With PBEsol, we obtain for a neutral Co vacancy in B20 CoGe (space group P213) (32-atom cell, Ge-rich) a defect formation energy of 0.17 eV. With PBE, we obtain for a neutral N interstitial in marcasite-type RuSb2 (space group Pnnm) (under +0.8% of biaxial strain in the (001) plane, 24-atom cell) a largest shift of a host atom of 0.520 Å. Calculations on Ti2VS4Se2 (space group No. 156) with PBE+D3(BJ) yield a lattice constant a of 3.347 Å and a lattice constant c of 16.95 Å. With PW91, we obtain for the (11-20) surface of RuRh (space group R-3m) (5.3 Å film) (remark: doubtful: it includes the strain energy of another functional's geometry) a surface energy of 2.61 J/m². With PBE, we obtain for the (100) surface of CoAgIr (space group Imm2) (5.4 Å film) a work function of 4.01 eV. With r2SCAN, we obtain for a L10 PdNi(110) slab (d_slab = 3.8 Å) a calculated band gap of 0.00 eV. Calculations on Sr substituting for Ba (13-fold site) in Ba3Sc2S6 (space group Fmmm) (1 in 9) with PBEsol yield a substitution energy of 0.42 eV. With r2SCAN, we obtain for Au2AgSn3 (space group No. 187) a volume of 23.0 Å³ per atom. Calculations on Sc2AlGaO6 (space group No. 146) with PBEsol yield a static permittivity of 16.4. With PW91, we obtain for a Mo3Al(010) slab (space group No. 71) (d_slab = 8.8 Å) a surface energy of 2.46 J/m². With r²SCAN+D3(BJ), we obtain for a two-dimensional crystal of WMoS2Se2 (space group No. 8) (thickness 1 layer) (remark: doubtful: it includes the strain energy of another functional's geometry) an energy of formation of -0.77 eV per atom. With MACE-MPA-0 (machine-learned potential), we obtain for a LaZn2(110) slab (space group No. 74) (d_slab = 5.9 Å) a surface energy of 1.01 J/m².